Simulation summary

Calculations on Si<sub>2</sub>CGe in P-4m2 with revPBE yield an energy of formation of 0.32 eV/atom.

With MACE-MPA-0+D3(BJ) (machine-learned potential), we obtain for Ag2MgGeS4 in Fmm2 a volume of 22.1 Å³/atom.

With DFT (PBE), we obtain for cubic strontium titanate (-1% biaxial strain in the (001) plane) a density of 5.045 g/cm³, a mean distance to the nearest neighbour of 2.119 Å, a shortest distance from Sr to its first shell of neighbours of 2.759 Å, a longest distance from Sr to its first shell of neighbours of 2.782 Å and a strain normal to the (001) plane of 0.647 %. Measurements on unstrained SrTiO3 (Pm-3m) find a density of 5.122 g/cm³ (293 K).

With rev-vdW-DF2, we obtain for HfNi<sub>4</sub>Sn in F-43m (remark: doubtful: it includes the strain energy of another functional's geometry) an energy of formation of -0.40 eV/atom.